First-principles data

Task: estimate the r2SCAN meta-GGA result for Sn2Sb2Se5 (No. 164) (carriers: electrons, per-atom: 0.05).
Answer: superconducting temperature with 0.05 electrons per atom in r2SCAN 3.3 K, superconducting temperature by anisotropic theory with 0.05 electrons per atom in r2SCAN 3.5 K, electron-phonon coupling λ with 0.05 electrons per atom in r2SCAN 0.78 and logarithmic mean energy of the phonons that couple with 0.05 electrons per atom in r2SCAN 6.8 meV

Task: estimate the HSE06 hybrid DFT result for wolframite-type GaTaO4 (P2/c).
Answer: theoretical least direct gap 5.41 eV, density 8.22 g/cm³ and energy above competing phases 9 meV/atom

Q: What does r²SCAN+rVV10 give for Bi4Se3S3 (Pmc21)?
A: The density is 7.29 g/cm³, the energy above competing phases is 11 meV/atom and the cohesive energy is 3.17 eV/atom.

Task: estimate the r2SCAN meta-GGA result for TiHf2B6 (No. 191).
Answer: bulk modulus 257 GPa

Experimentally, As2O5 (phase not stated) has a density of 4.32 g/cm³ (described as amorphous powder).
Task: estimate the HSE06 hybrid DFT result for As2O5 (No. 14).
Answer: theoretical least direct gap 3.31 eV, density 4.76 g/cm³ and energy above competing phases 64 meV/atom

Q: What does r2SCAN meta-GGA give for GaAuMg (No. 129)?
A: The net magnetic moment is 0.00 μB per atom.

Task: estimate the r2SCAN meta-GGA result for Sc2MgTiB4N2 (R-3m).
Answer: formation energy -1.20 eV per atom

Q: What does r2SCAN meta-GGA give for CaBeAlSiSb (P3m1)?
A: The bulk modulus is 62 GPa.